trigonal GST-225 by r²SCAN+rVV10 → unscreened plasma frequency along b 0.78 eV, ħω_p,c 0.36 eV, maximum directional plasma frequency ω_p,max 0.78 eV